DFT results

Crystal; Space group; System; Method; Density of states within about 0.4 eV of the Fermi energy [states/eV per atom]
Sc3Rh2In3; P-62m, No. 189; Ir at the Rh position, 1 in every 6 substituted; HISS; 0.432
HfNbZn2; P4/mmm, No. 123; -; PBEsol; 0.649
Ba2AuCuAs2; P-6m2, No. 187; Cd at the Cu position, 1 in every 4 substituted; r2SCAN; 0.303
MoN; P3m1, No. 156; S at the N position, 1 in every 18 substituted; PBEsol; 0.534